Simulation summary

LAK with a full core hole on r²SCAN geometries predicts that an O atom (neighbours Ga at 1.79 Å (which has 4 O), In at 2.05 Å (5 O), Zn at 2.09 Å (5 O)) in InGaZnO4 in the amorphous phase (defect-free, quenched sample 1, 1 eV broadening, energy scale calibrated to ZnO's measured peak) (remark: not checked against measurements; a learned potential made the glass) has a peak cross-section of the O K-edge absorption (1st of 4 peaks) of 0.92 Mb, a peak cross-section of the O K-edge absorption (2nd of 4 peaks) of 0.63 Mb, a peak cross-section of the O K-edge absorption (3rd of 4 peaks) of 0.67 Mb and a peak cross-section of the O K-edge absorption (4th of 4 peaks) of 0.38 Mb.